## As4BeCdGe2 (space group I-4), Bi_Cd center, site fraction 1/5
r2SCAN results
computed widest gap in the density of states around EF: 0.203 eV
computed ε(lowest unoccupied) − ε(highest occupied): 0.000 eV